unfunctionalized ZrN(100), ordered monolayer of the phosphonic acid C4H11O3P (R-PO(OH)2 → RPO3H* + ½ H2, R = butyl), 1-molecule cell, 4.77 molecules/nm²
functional: optB88-vdW on rev-vdW-DF2 geometries
remark: this kind of calculation missed its lab check; such changes were mostly too negative; noisy by about 0.05 eV
change in work function on coating: 0.23 eV

non-crystalline In-Zn oxide of metal composition In:Zn = 2:1, O atom (bonded to 2 In and 2 Zn at 1.95 to 2.20 Å), defect-free quenched configuration #5
functional: LAK on r2SCAN geometries
remark: such values missed their lab check; a learned potential made the glass
quadrupole coupling C_Q of ¹⁷O: -2.00 MHz

ferroelectric Pca2_1 Hf$_{0.5}$Zr$_{0.5}$O$_2$(001) film sandwiched between Mo(110) electrodes under short-circuit conditions, 8 cation planes thick, ordered alloy, bcc Mo strained to fit the film, abrupt single-domain model, polarization counted from cubic fluorite, with Sc in place of all the outermost cations and 1/2 O removed for each outermost cation at its top interface
functional: PBEsol on r2SCAN+rVV10 geometries
remark: not checked against measurements
difference between the polarities in the two interfaces' mean electron barrier (polarized up minus down): -0.80 eV
energy difference between the polarities (polarized up minus down): -0.58 J/m²

a-In–Ga–Zn–O with cation ratio In:Ga:Zn = 1:2:1, O atom (bonded to 2 Ga and 1 Zn; 3.17 Å from the defect) at an O vacancy holding two H (charge +2; as one H on metal and a hydroxyl; the missing O was bonded to 1 In, 1 Ga and 1 Zn; nearest metals Zn at 1.9 Å, Ga at 2.1 Å, In at 2.9 Å, Ga at 3.3 Å and Ga at 3.3 Å)
functional: r2SCAN meta-GGA
remark: not checked against measurements; a learned potential made the glass; without the cell's charged background, about 0.2 eV higher per unit of positive charge; with the core hole its sign may differ
initial-state O 1s binding-energy shift (relative to its element's mean in the defect-free film): 0.29 eV
initial-state O 1s binding-energy shift (relative to the same atom without the defect): 0.15 eV